{"formula": "Ba3(BO3)P", "sg": "P63/mmc, no. 194", "xc": "DFT-r2SCAN", "mean Bader charge (Ba) [e]": 1.47, "mean Bader charge (B) [e]": 2.39, "mean Bader charge (P) [e]": -1.98, "mean Bader charge (O) [e]": -1.61}
{"formula": "Cu4Si", "sg": "I4/m", "xc": "DFT-r2SCAN", "mean Bader charge (Cu) [e]": -0.01, "mean Bader charge (Si) [e]": 0.05}
{"formula": "Cs2LaPuO6", "sg": "Fm-3m", "xc": "r²SCAN+U", "mean Bader charge (Cs) [e]": 0.84, "mean Bader charge (La) [e]": 2.19, "mean Bader charge (Pu) [e]": 2.75, "mean Bader charge (O) [e]": -1.10}
{"formula": "strontium yttrium iridium oxide Sr3YIrO6", "sg": "R-3c, no. 167", "xc": "DFT-r2SCAN", "mean Bader charge (Sr) [e]": 1.58, "mean Bader charge (Y) [e]": 2.08, "mean Bader charge (Ir) [e]": 1.22, "mean Bader charge (O) [e]": -1.34}